Simulation summary

neutral Zn atom interacting with a neutral Ba atom in vacuum, lowest-energy state found, zero impact parameter, as a function of c.m. collision energy by scalar-relativistic CCSD(T) (remark: not checked against measurements) => distance of closest approach r_0 at E = 1000 eV 0.652 Å, distance of closest approach r_0 at E = 3000 eV 0.4634 Å
neutral Sc atom interacting with a neutral In atom in vacuum, lowest-energy state found, zero impact parameter, as a function of c.m. collision energy by scalar-relativistic CCSD(T) (remark: not checked against measurements; less sure, as one determinant describes the pair poorly) => distance of closest approach r_0 at E = 3 eV 2.034 Å
neutral H atom interacting with a neutral Ne atom in vacuum, lowest-energy state found, zero impact parameter, as a function of c.m. collision energy by scalar-relativistic Hartree-Fock (remark: not checked against measurements) => distance of closest approach r_0 at E = 1 eV 1.491 Å, distance of closest approach r_0 at E = 3 eV 1.103 Å, distance of closest approach r_0 at E = 10 eV 0.671 Å, distance of closest approach r_0 at E = 30 eV 0.472 Å, distance of closest approach r_0 at E = 100 eV 0.3107 Å, distance of closest approach r_0 at E = 300 eV 0.1885 Å
neutral H atom interacting with a neutral Ru atom in vacuum, lowest-energy state found, zero impact parameter, as a function of c.m. collision energy by scalar-relativistic MP2 (remark: not checked against measurements) => distance of closest approach r_0 at E = 1000 eV 0.1886 Å, distance of closest approach r_0 at E = 3000 eV 0.101 Å
an isolated pair of neutral Fe and Te atoms, lowest electronic state found, head-on collision, by centre-of-mass energy by scalar-relativistic MP2 (remark: not checked against measurements) => distance of closest approach r_0 at E = 3000 eV 0.4443 Å
an isolated pair of neutral H and B atoms, lowest electronic state found, head-on collision, by centre-of-mass energy by scalar-relativistic r2SCAN (remark: not checked against measurements) => distance of closest approach r_0 at E = 1 eV 0.792 Å, distance of closest approach r_0 at E = 3 eV 0.735 Å, distance of closest approach r_0 at E = 10 eV 0.615 Å, distance of closest approach r_0 at E = 30 eV 0.457 Å, distance of closest approach r_0 at E = 100 eV 0.2672 Å, distance of closest approach r_0 at E = 300 eV 0.1335 Å
neutral Na atom interacting with a neutral Hg atom in vacuum, lowest-energy state found, zero impact parameter, as a function of c.m. collision energy by scalar-relativistic CCSD(T) (remark: not checked against measurements) => distance of closest approach r_0 at E = 1 eV 2.284 Å, distance of closest approach r_0 at E = 3 eV 1.970 Å, distance of closest approach r_0 at E = 10 eV 1.621 Å, distance of closest approach r_0 at E = 30 eV 1.328 Å, distance of closest approach r_0 at E = 100 eV 1.035 Å, distance of closest approach r_0 at E = 300 eV 0.781 Å
neutral Ne atom interacting with a neutral Na atom in vacuum, lowest-energy state found, zero impact parameter, as a function of c.m. collision energy by scalar-relativistic MP2 (remark: not checked against measurements) => distance of closest approach r_0 at E = 1 eV 1.766 Å, distance of closest approach r_0 at E = 3 eV 1.512 Å, distance of closest approach r_0 at E = 10 eV 1.257 Å, distance of closest approach r_0 at E = 30 eV 1.032 Å, distance of closest approach r_0 at E = 100 eV 0.747 Å, distance of closest approach r_0 at E = 300 eV 0.4979 Å
neutral As atom interacting with a neutral Br atom in vacuum, lowest-energy state found, zero impact parameter, as a function of c.m. collision energy by scalar-relativistic LDA (remark: not checked against measurements) => distance of closest approach r_0 at E = 1 eV 1.744 Å, distance of closest approach r_0 at E = 3 eV 1.679 Å, distance of closest approach r_0 at E = 10 eV 1.536 Å, distance of closest approach r_0 at E = 30 eV 1.335 Å, distance of closest approach r_0 at E = 100 eV 1.064 Å, distance of closest approach r_0 at E = 300 eV 0.822 Å
neutral Sc atom interacting with a neutral Sb atom in vacuum, lowest-energy state found, zero impact parameter, as a function of c.m. collision energy by scalar-relativistic MP2 (remark: not checked against measurements) => distance of closest approach r_0 at E = 1000 eV 0.607 Å, distance of closest approach r_0 at E = 3000 eV 0.418 Å
neutral Cl atom interacting with a neutral Sn atom in vacuum, lowest-energy state found, zero impact parameter, as a function of c.m. collision energy by scalar-relativistic CCSD(T) (remark: not checked against measurements) => distance of closest approach r_0 at E = 1 eV 1.803 Å, distance of closest approach r_0 at E = 3 eV 1.734 Å, distance of closest approach r_0 at E = 10 eV 1.584 Å, distance of closest approach r_0 at E = 30 eV 1.371 Å, distance of closest approach r_0 at E = 100 eV 1.078 Å, distance of closest approach r_0 at E = 300 eV 0.820 Å
neutral In atom interacting with a neutral Tl atom in vacuum, lowest-energy state found, zero impact parameter, as a function of c.m. collision energy by scalar-relativistic LDA (remark: not checked against measurements) => distance of closest approach r_0 at E = 300 eV 1.023 Å, distance of closest approach r_0 at E = 1000 eV 0.767 Å, distance of closest approach r_0 at E = 3000 eV 0.564 Å
neutral Fe atom interacting with a neutral Ni atom in vacuum, lowest-energy state found, zero impact parameter, as a function of c.m. collision energy by scalar-relativistic CCSD(T) (remark: not checked against measurements; less sure, as one determinant describes the pair poorly) => distance of closest approach r_0 at E = 1 eV 1.678 Å, distance of closest approach r_0 at E = 3 eV 1.554 Å, distance of closest approach r_0 at E = 1000 eV 0.521 Å
an isolated pair of neutral Fe and In atoms, lowest electronic state found, head-on collision, by centre-of-mass energy by scalar-relativistic PBE0 (remark: not checked against measurements) => distance of closest approach r_0 at E = 1 eV 2.002 Å, distance of closest approach r_0 at E = 3 eV 1.868 Å, distance of closest approach r_0 at E = 10 eV 1.633 Å, distance of closest approach r_0 at E = 30 eV 1.383 Å, distance of closest approach r_0 at E = 100 eV 1.098 Å, distance of closest approach r_0 at E = 300 eV 0.842 Å
an isolated pair of neutral Ir atoms, lowest electronic state found, head-on collision, by centre-of-mass energy by scalar-relativistic PBE0 (remark: not checked against measurements; lacks spin-orbit coupling, which matters here) => distance of closest approach r_0 at E = 1 eV 1.798 Å, distance of closest approach r_0 at E = 3 eV 1.738 Å, distance of closest approach r_0 at E = 10 eV 1.613 Å, distance of closest approach r_0 at E = 30 eV 1.443 Å, distance of closest approach r_0 at E = 100 eV 1.221 Å, distance of closest approach r_0 at E = 300 eV 1.005 Å
neutral Be atom interacting with a neutral Rh atom in vacuum, lowest-energy state found, zero impact parameter, as a function of c.m. collision energy by scalar-relativistic LDA (remark: not checked against measurements) => distance of closest approach r_0 at E = 1000 eV 0.3554 Å, distance of closest approach r_0 at E = 3000 eV 0.2179 Å
an isolated pair of neutral Cr and Xe atoms, lowest electronic state found, head-on collision, by centre-of-mass energy by scalar-relativistic ωB97M-V (remark: not checked against measurements) => distance of closest approach r_0 at E = 1000 eV 0.619 Å, distance of closest approach r_0 at E = 3000 eV 0.440 Å
neutral Ti atom interacting with a neutral Cs atom in vacuum, lowest-energy state found, zero impact parameter, as a function of c.m. collision energy by scalar-relativistic ωB97M-V (remark: not checked against measurements) => distance of closest approach r_0 at E = 1 eV 2.372 Å, distance of closest approach r_0 at E = 3 eV 2.096 Å, distance of closest approach r_0 at E = 10 eV 1.782 Å, distance of closest approach r_0 at E = 30 eV 1.484 Å, distance of closest approach r_0 at E = 100 eV 1.155 Å, distance of closest approach r_0 at E = 300 eV 0.878 Å
neutral Cr atom interacting with a neutral I atom in vacuum, lowest-energy state found, zero impact parameter, as a function of c.m. collision energy by scalar-relativistic Hartree-Fock (remark: not checked against measurements) => distance of closest approach r_0 at E = 1000 eV 0.618 Å, distance of closest approach r_0 at E = 3000 eV 0.4386 Å
neutral Ca atom interacting with a neutral Re atom in vacuum, lowest-energy state found, zero impact parameter, as a function of c.m. collision energy by scalar-relativistic Hartree-Fock (remark: not checked against measurements) => distance of closest approach r_0 at E = 300 eV 0.849 Å, distance of closest approach r_0 at E = 1000 eV 0.617 Å, distance of closest approach r_0 at E = 3000 eV 0.4376 Å
neutral Rb atom interacting with a neutral Rh atom in vacuum, lowest-energy state found, zero impact parameter, as a function of c.m. collision energy by scalar-relativistic PBE0 (remark: not checked against measurements) => distance of closest approach r_0 at E = 1000 eV 0.659 Å, distance of closest approach r_0 at E = 3000 eV 0.4689 Å
an isolated pair of neutral Cr and Zn atoms, lowest electronic state found, head-on collision, by centre-of-mass energy by scalar-relativistic MP2 (remark: not checked against measurements) => distance of closest approach r_0 at E = 1 eV 2.042 Å, distance of closest approach r_0 at E = 3 eV 1.825 Å, distance of closest approach r_0 at E = 10 eV 1.535 Å, distance of closest approach r_0 at E = 100 eV 0.971 Å, distance of closest approach r_0 at E = 300 eV 0.735 Å, distance of closest approach r_0 at E = 1000 eV 0.525 Å
neutral Sr atom interacting with a neutral Os atom in vacuum, lowest-energy state found, zero impact parameter, as a function of c.m. collision energy by scalar-relativistic PBE0 (remark: not checked against measurements) => distance of closest approach r_0 at E = 300 eV 0.942 Å, distance of closest approach r_0 at E = 1000 eV 0.702 Å, distance of closest approach r_0 at E = 3000 eV 0.516 Å
neutral Li atom interacting with a neutral N atom in vacuum, lowest-energy state found, zero impact parameter, as a function of c.m. collision energy by scalar-relativistic PBE0 (remark: not checked against measurements) => distance of closest approach r_0 at E = 1 eV 1.253 Å, distance of closest approach r_0 at E = 3 eV 1.152 Å, distance of closest approach r_0 at E = 10 eV 0.906 Å, distance of closest approach r_0 at E = 30 eV 0.635 Å, distance of closest approach r_0 at E = 100 eV 0.4207 Å, distance of closest approach r_0 at E = 300 eV 0.2741 Å
neutral Mg atom interacting with a neutral Pt atom in vacuum, lowest-energy state found, zero impact parameter, as a function of c.m. collision energy by scalar-relativistic CCSD(T) (remark: not checked against measurements) => distance of closest approach r_0 at E = 300 eV 0.784 Å
neutral W atom interacting with a neutral Pb atom in vacuum, lowest-energy state found, zero impact parameter, as a function of c.m. collision energy by scalar-relativistic ωB97M-V (remark: not checked against measurements) => distance of closest approach r_0 at E = 300 eV 1.034 Å, distance of closest approach r_0 at E = 1000 eV 0.785 Å, distance of closest approach r_0 at E = 3000 eV 0.592 Å
neutral Na atom interacting with a neutral Hf atom in vacuum, lowest-energy state found, zero impact parameter, as a function of c.m. collision energy by scalar-relativistic ωB97M-V (remark: not checked against measurements; lacks spin-orbit coupling, which matters here) => distance of closest approach r_0 at E = 1 eV 2.334 Å, distance of closest approach r_0 at E = 3 eV 1.966 Å, distance of closest approach r_0 at E = 10 eV 1.583 Å, distance of closest approach r_0 at E = 30 eV 1.288 Å, distance of closest approach r_0 at E = 100 eV 0.980 Å
Xe + Xe system (two neutral atoms in free space), lowest-energy state found, zero impact parameter, as a function of c.m. collision energy by scalar-relativistic PBE0 (remark: the same calculation in r2SCAN missed its lab check on noble gases' repulsion below 80 eV) => distance of closest approach r_0 at E = 1000 eV 0.756 Å, distance of closest approach r_0 at E = 3000 eV 0.539 Å
neutral Se atom interacting with a neutral Cd atom in vacuum, lowest-energy state found, zero impact parameter, as a function of c.m. collision energy by scalar-relativistic ωB97M-V (remark: not checked against measurements) => distance of closest approach r_0 at E = 1000 eV 0.653 Å, distance of closest approach r_0 at E = 3000 eV 0.4658 Å
neutral Mo atom interacting with a neutral Re atom in vacuum, lowest-energy state found, zero impact parameter, as a function of c.m. collision energy by scalar-relativistic CCSD(T) (remark: not checked against measurements) => distance of closest approach r_0 at E = 300 eV 0.941 Å, distance of closest approach r_0 at E = 1000 eV 0.714 Å, distance of closest approach r_0 at E = 3000 eV 0.525 Å
an isolated pair of neutral P and Ir atoms, lowest electronic state found, head-on collision, by centre-of-mass energy by scalar-relativistic Hartree-Fock (remark: not checked against measurements; lacks spin-orbit coupling, which matters here) => distance of closest approach r_0 at E = 1 eV 1.822 Å, distance of closest approach r_0 at E = 3 eV 1.695 Å, distance of closest approach r_0 at E = 10 eV 1.502 Å, distance of closest approach r_0 at E = 30 eV 1.298 Å, distance of closest approach r_0 at E = 100 eV 1.048 Å, distance of closest approach r_0 at E = 300 eV 0.818 Å
neutral Ne atom interacting with a neutral Cl atom in vacuum, lowest-energy state found, zero impact parameter, as a function of c.m. collision energy by scalar-relativistic LDA (remark: not checked against measurements) => distance of closest approach r_0 at E = 1000 eV 0.366 Å, distance of closest approach r_0 at E = 3000 eV 0.2247 Å